1. Bi2OTe2 (C2/m): HLE16 (remark: doubtful) hole mass (harmonic mean over directions) 0.760 m_e
2. MnFrBr2Cl (Cmcm): r2SCAN+rVV10 (remark: not the ground state; doubtful) hole mass (harmonic mean over directions) 1.101 m_e
3. Au2KCsF8 (Imm2): SG4 hole mass (harmonic mean over directions) 3.293 m_e
4. Sc5GaN6 (Pmmm): GGA-PBEsol (remark: doubtful: the gap is so narrow that the bands may be inverted) hole mass (harmonic mean over directions) 0.331 m_e
5. Li4IClBr2 (I-4): r2SCAN+D3(BJ)-ATM (remark: doubtful) hole mass (harmonic mean over directions) 1.837 m_e
6. Ag6SrF8 (R-3): r2SCAN-L hole mass (harmonic mean over directions) 4.455 m_e
7. Pb4Zn2S3Se3 (P3m1): GGA-PBEsol hole mass (harmonic mean over directions) 0.668 m_e
8. SnCdCs2Br6 (Fm-3m): WC hole mass (harmonic mean over directions) 0.503 m_e
9. Al3P2As (Imm2): r2SCAN+D3(BJ) hole mass (harmonic mean over directions) 0.363 m_e
10. LiYPtSi (F-43m): TASK hole mass (harmonic mean over directions) 0.229 m_e
11. Cs2RbTlPd2S4 (Cm): r²SCAN (remark: doubtful) hole mass (harmonic mean over directions) 1.287 m_e
12. SnCs2Br3ClI2 (Fmm2): DFT-LDA (remark: doubtful) hole mass (harmonic mean over directions) 0.776 m_e
13. ZnRbCsTe (F-43m): TASK hole mass (harmonic mean over directions) 1.014 m_e
14. Mg3Cd2S3Se2 (R3m): mBJ hole mass (harmonic mean over directions) 0.630 m_e
15. ScRbS2O8 (P-3m1): GGA-PBEsol (remark: doubtful) hole mass (harmonic mean over directions) 3.255 m_e
16. Sn2TiS3Se3 (P3m1): r2SCAN+D3(BJ) hole mass (harmonic mean over directions) 0.220 m_e
17. Ca3SbBr2Cl (P4/mmm): GGA-PBEsol hole mass (harmonic mean over directions) 0.307 m_e, shear modulus (Hill average) 21.39 GPa, Young's modulus (Hill average) 52.99 GPa, highest zone-centre vibration of the computed cell 244.7 cm⁻¹, energy of mixing from Ca3SbBr3 and Ca3SbCl3 in the Pm-3m structure 2.617 meV/atom, Poisson's ratio (Hill average) 0.238
18. NbScS4 (P2/c): OFR2 hole mass (harmonic mean over directions) 0.323 m_e
19. Hg2BeSe2Te (Imm2): r²SCAN hole mass (harmonic mean over directions) 0.110 m_e, shear modulus (Hill average) 20.66 GPa, Young's modulus (Hill average) 54.79 GPa, Poisson's ratio (Hill average) 0.326, longitudinal speed of sound in a polycrystal 3.330 km/s
20. GaAl3InBAs6 (Cm): HSE hole mass (harmonic mean over directions) 0.249 m_e, energy of mixing from GaAl4BAs6 and GaIn4BAs6 in the Cm structure 18.54 meV/atom
21. Y2ScInN4 (Pmm2): GGA-PBEsol hole mass (harmonic mean over directions) 0.418 m_e, shear modulus (Hill average) 107.1 GPa, Young's modulus (Hill average) 268.2 GPa, Poisson's ratio (Hill average) 0.252, longitudinal speed of sound in a polycrystal 7.192 km/s
22. AuMgCsTe2 (Cmme): GGA-PBEsol (remark: doubtful) hole mass (harmonic mean over directions) 0.601 m_e
23. Ca3SrS4 (P4/mmm): revTPSS hole mass (harmonic mean over directions) 0.510 m_e
24. Li4RbCsI6 (C2/m): SOGGA hole mass (harmonic mean over directions) 0.732 m_e
25. Zr2N2O (I4/mmm): LAK (remark: doubtful) hole mass (harmonic mean over directions) 0.772 m_e
26. LiRbSe (P-6m2): LMBJ (remark: doubtful) hole mass (harmonic mean over directions) 1.374 m_e
27. SnCaSe2 (P4/mmm): HLE16 hole mass (harmonic mean over directions) 0.089 m_e
28. Ca2KCsP2 (P4mm): GGA-PBEsol hole mass (harmonic mean over directions) 0.696 m_e, shear modulus (Hill average) 9.20 GPa, Young's modulus (Hill average) 24.59 GPa, elastic constant C11 51.23 GPa, elastic constant C12 6.69 GPa
29. Ta2Ba3O8 (R-3m): r2SCAN+rVV10 (remark: doubtful) hole mass (harmonic mean over directions) 4.330 m_e
30. TiAgNaRb2Se4 (C222): BEEF-vdW hole mass (harmonic mean over directions) 1.032 m_e, shear modulus (Hill average) 8.01 GPa, Young's modulus (Hill average) 20.74 GPa, highest zone-centre vibration of the computed cell 316.2 cm⁻¹, Poisson's ratio (Hill average) 0.294, longitudinal speed of sound in a polycrystal 2.724 km/s
31. Sn2CdSrP4 (I-4): r²SCAN hole mass (harmonic mean over directions) 0.257 m_e
32. CdCN2 (I-42d): optB88-vdW hole mass (harmonic mean over directions) 1.780 m_e